DFT results

AsCsO6Te (space group P312) by r²SCAN -> phononic thermal conductivity κph parallel to the crystallographic a axis at 300 K from the BTE at the r2SCAN level 8.64 W m⁻¹ K⁻¹, lattice thermal conductivity along the b axis at 300 K (BTE, r2SCAN) 8.64 W m⁻¹ K⁻¹, lattice contribution to the c-axis thermal conductivity at 300 K from Boltzmann transport theory at the r2SCAN level 1.22 W m⁻¹ K⁻¹, phonon mean free path at 50% cumulative lattice thermal conductivity at 300 K (BTE, r2SCAN) 19.4 nm, mean κ_lat at 300 K with no phonon–isotope scattering (r2SCAN phonon BTE) 6.24 W m⁻¹ K⁻¹, Γ_4ph/Γ_total of heat-carrying phonons at 300 K (r2SCAN, BTE) 9.1 %
Hf5Sn2 (space group Cmcm) by r²SCAN -> mean atomic volume 22.4 Å3/atom